Simulation summary

Formula; System; Method; Remark; Shortest nonbonded distance from adsorbate Si to surface H [Å]
SiHMe3 adsorbed on α-cristobalite SiO2(101) with 2.4 OSiMe3 and 2.4 OH per nm²; coverage 0.61 per nm², intact; r²SCAN+rVV10; "distant slab atoms move, so it may depend on the cell's size; one of several forms of this termination"; 2.88